crystal & space group & case & method & remark & result & experimental value \\
\hline
WMoS$_3$Se & P3m1 & (0001) plane strained biaxially by -1% & PBE+D3(BJ) & - & electron effective mass m* 0.50 m₀ & - \\
anatase VO$_2$ & - & with the lattice vectors of NbO$_2$ & DFT (PBE) & - & largest single-site spin moment (m$_{max}$) 1.113 Bohr magnetons & - \\
GeSi$_3$O$_8$ & C2 & (001) plane strained biaxially by +1.2% & HSE06@PBE & - & computed minimum direct band gap 6.792 eV & - \\
Pb3Si3C4Ge2 & P3m1 & at 20 GPa & RPBE & - & electronic density of states near the Fermi level (within about 0.4 eV) 0.169 states/eV per atom & - \\
Pd4InGa & P-6m2 & - & MACE-MPA-0 (machine-learned potential) & - & Hill-averaged shear modulus G$_H$ 23.47 GPa; E$_{VRH}$ 66.50 GPa; single-crystal elastic constant C11 187.9 GPa; single-crystal elastic constant C12 159.3 GPa; single-crystal elastic constant C13 74.73 GPa; single-crystal elastic constant C33 212.7 GPa & - \\
Sr$_3$Pt$_2$O$_7$ & C2/m & - & MACE-MPA-0 (machine-learned potential) & - & cell volume per atom 14 Å³/atom & - \\
Ga5AlP4As2 & P3m1 & - & DFT (PBE) & - & cell volume per atom 22 Å³/atom & - \\
Ag5AsBr2 & R-3m, #166 & at 1.5 GPa & DFT-LDA & - & electronic density of states near the Fermi level (within about 0.2 eV) 0.220 states/eV per atom & - \\
Ta$_3$W$_2$C$_5$ & I4/mmm & (001) plane strained biaxially by +1.6% & DFT (r2SCAN) & - & electronic density of states near the Fermi level (within about 0.2 eV) 0.382 states/eV per atom & - \\
KTaO$_3$ & Pm$\bar{3}$m & [111] axis strained uniaxially by -4.5% & PET-OMat-S (machine-learned potential) & - & strain energy per atom 21.39 meV atom⁻¹; stress along the uniaxial loading direction (positive for tension) -11.67 GPa & - \\
CoNi$_3$O$_4$ & Cmmm & +3% [001] uniaxial strain, lateral dimensions fixed & AM05 & - & total magnetic moment per atom 0.9 μ_B/atom & - \\
TaW & Cmmm & - & revPBE & doubtful: it includes the strain energy of another functional's geometry & E − E(P2/m) -9.85 meV atom⁻¹ & - \\
delta2-MoN & - & - & PET-MAD-S 1.6 (machine-learned potential) & - & formation energy per atom -0.3 eV atom⁻¹ & MoN (phase not stated): formation enthalpy -17 kcal/mol \\
MnZnO2 & Cm & - & rigid-ion Morse (force field) & doubtful: it relaxed to a cell whose proportions differ from the given one's by over 8% & bulk modulus 112 GPa & - \\
VMnZn & Ama2 & - & PET-OMat-S (machine-learned potential) & - & bulk modulus 119 GPa & - \\
In$_6$AsSb$_5$ & P3m1 & (0001) plane strained biaxially by +2% & PBEsol+D3(BJ) & - & computed band-gap energy 0.0 eV & - \\
Na$_2$NbSbO$_6$ & R$\bar{3}$ & R$\bar{3}$ ordered phase, 0% dissimilar pairs & MACE-MPA-0 (machine-learned potential) & - & formation energy per atom -2.2 eV atom⁻¹ & - \\
TiTaAl2 & Amm2 & -1% biaxial strain in the (010) plane & PET-MAD-S 1.6 (machine-learned potential) & - & strain energy per atom 2.855 meV atom⁻¹; average in-plane normal stress (+ tensile, − compressive) -2.803 GPa & - \\
Cd$_2$SeTe & P$\bar{6}$m2 & at 3 GPa & DFT (PBEsol) & - & electronic density of states near the Fermi level (within about 0.2 eV) 0.131 states/eV per atom & - \\
CoNiSi & F$\bar{4}$3m & - & DFT-LDA & - & cell volume per atom 12 Å³/atom & - \\
BaPr$_2$Mn$_3$O$_9$ & C2/m & - & PBE+U & - & cell volume per atom 12 Å³/atom & - \\
PbSi4Ge5 & I-4m2 & - & SevenNet-0 (machine-learned potential) & - & cell volume per atom 24 Å³/atom & - \\
Cd2Zn2Se3Te & Pmm2 & +3.6% shear strain between [001] and [010] & Stillinger-Weber (force field) & - & minimum optical phonon frequency ω$_{min}$ at the Γ point (imaginary modes negative) 64.87 1/cm & - \\
B$_6$N$_5$P & Cm & - & HSE06@PBE & - & computed band-gap energy 2.3 eV & - \\